Compound	Space group	Method	Mass density [g/cc]	Decomposition energy (negative if stable) [meV per atom]	experimental value
wolframite-type MgWO4	P2/c	r2SCAN+U	6.89	-100	density = 6841 kg/m³